Simulation summary

## Rh2CuZn (Cm, monoclinic)
r²SCAN results
mean Bader atomic volume of rhodium: 15.2 Å³
mean Bader atomic volume of copper: 11.2 Å³
mean Bader atomic volume of zinc: 10.9 Å³

## Sr2PdSb2 (C2/m, monoclinic)
r2SCAN+rVV10 results
mean Bader atomic volume of strontium: 20.4 Å³
mean Bader atomic volume of palladium: 27.8 Å³
mean Bader atomic volume of antimony: 38.8 Å³

## Mg4Ag2In5 (P2/m, monoclinic)
r²SCAN results
mean Bader atomic volume of magnesium: 7.1 Å³
mean Bader atomic volume of silver: 28.3 Å³
mean Bader atomic volume of indium: 31.1 Å³

## CaY3Se4 (I4/mmm)
r²SCAN results
mean Bader atomic volume of calcium: 13.2 Å³
mean Bader atomic volume of yttrium: 16.4 Å³
mean Bader atomic volume of selenium: 32.9 Å³

## Li2SrNpCl8 (P2/m, monoclinic)
r2SCAN+U results
mean Bader atomic volume of lithium: 4.0 Å³
mean Bader atomic volume of strontium: 19.4 Å³
mean Bader atomic volume of neptunium: 18.5 Å³
mean Bader atomic volume of chlorine: 35.1 Å³

## LiTl2Cl3 (Pnma, orthorhombic)
r2SCAN+rVV10 results
mean Bader atomic volume of lithium: 3.6 Å³
mean Bader atomic volume of thallium: 30.7 Å³
mean Bader atomic volume of chlorine: 31.9 Å³

## Y3Ir2Si2 (Pbcm)
r²SCAN results
mean Bader atomic volume of yttrium: 16.0 Å³
mean Bader atomic volume of iridium: 27.4 Å³
mean Bader atomic volume of silicon: 20.3 Å³

## Tl3Ce2VSe6 (C2/m)
r2SCAN+rVV10 results
mean Bader atomic volume of thallium: 30.4 Å³
mean Bader atomic volume of cerium: 20.6 Å³
mean Bader atomic volume of vanadium: 12.3 Å³
mean Bader atomic volume of selenium: 32.1 Å³

## CoTh6Cl15 (Im-3m)
r2SCAN+rVV10 results
mean Bader atomic volume of cobalt: 25.5 Å³
mean Bader atomic volume of thorium: 22.2 Å³
mean Bader atomic volume of chlorine: 34.3 Å³

## La4IrS3 (I4/mmm)
r2SCAN+rVV10 results
mean Bader atomic volume of lanthanum: 22.2 Å³
mean Bader atomic volume of iridium: 33.9 Å³
mean Bader atomic volume of sulfur: 28.4 Å³

## K3BiF6 (P21/c, monoclinic)
r²SCAN results
mean Bader atomic volume of potassium: 20.2 Å³
mean Bader atomic volume of bismuth: 17.7 Å³
mean Bader atomic volume of fluorine: 18.7 Å³

## LaY8 (Fmm2)
r²SCAN results
mean Bader atomic volume of lanthanum: 39.8 Å³
mean Bader atomic volume of yttrium: 33.0 Å³

## La6NbO12 (R-3)
r²SCAN results
mean Bader atomic volume of lanthanum: 18.7 Å³
mean Bader atomic volume of niobium: 9.4 Å³
mean Bader atomic volume of oxygen: 15.3 Å³

## La11Ni4Sn6 (C2/m, monoclinic)
r²SCAN results
mean Bader atomic volume of lanthanum: 26.9 Å³
mean Bader atomic volume of nickel: 20.3 Å³
mean Bader atomic volume of tin: 41.0 Å³

## CsK2Ag3Bi2 (R-3m, rhombohedral)
r2SCAN+rVV10 results
mean Bader atomic volume of cesium: 39.9 Å³
mean Bader atomic volume of potassium: 22.6 Å³
mean Bader atomic volume of silver: 28.5 Å³
mean Bader atomic volume of bismuth: 46.0 Å³

## Sc8Cu2Ga (C2/m, monoclinic)
r²SCAN results
mean Bader atomic volume of scandium: 17.5 Å³
mean Bader atomic volume of copper: 25.2 Å³
mean Bader atomic volume of gallium: 32.4 Å³